{"formula": "reaction Rh(EtCp)(cod)(g) + 30 HCOOH(g) → Rh(s) + 45 CO(g) + 51/2 H2(g) + 15 H2O(g)", "case": "cod: 1,5-cyclooctadiene", "xc": "optB88-vdW//rev-vdW-DF2", "remark": "this method missed its lab check, putting depositions too far uphill", "electronic energy of reaction [eV]": 46.27, "reaction Gibbs energy at 200 °C with all gaseous species at partial pressures of 1 bar [eV]": 1.40, "reaction Gibbs energy at 300 °C with all gaseous species at partial pressures of 1 bar [eV]": -6.33, "reaction Gibbs energy at 400 °C with all gaseous species at partial pressures of 1 bar [eV]": -14.08}
{"formula": "reaction W(CO)6(g) + 9/2 N2H4(g) → W(s) + 6 HCN(g) + 3/2 N2(g) + 6 H2O(g)", "xc": "RPBE//rev-vdW-DF2", "remark": "this method missed its lab check, putting depositions too far uphill", "electronic energy of reaction [eV]": 0.66, "reaction Gibbs energy at 200 °C with all gaseous species at partial pressures of 1 bar [eV]": -5.79, "reaction Gibbs energy at 300 °C with all gaseous species at partial pressures of 1 bar [eV]": -6.96, "reaction Gibbs energy at 400 °C with all gaseous species at partial pressures of 1 bar [eV]": -8.13}